DFT results

Crystal  Symmetry  System  Functional  Remark  Result
Al6 Nb1 V1  P4/mmm  -  DFT-HSE06  -  electronic density of states near the Fermi level (within about 0.4 eV) 0.135 states/eV per atom
As1 Sb1 Te3  Pnma  sheet, 3-layer  PBEsol+D3  -  IP 4.59 eV
Al1 Ca1 Ga3  I4mm  neutral gallium-on-aluminum antisite defect (Ga_Al), 25-atom cell, chemical potentials of the pure elements  DFT-HSE06  doubtful: it includes the strain energy of another functional's geometry  energy of formation -0.23 eV
Nb1 O1  Pm-3m  -  HSE12s  -  electronic density of states near the Fermi level (within about 0.4 eV) 0.249 states/eV per atom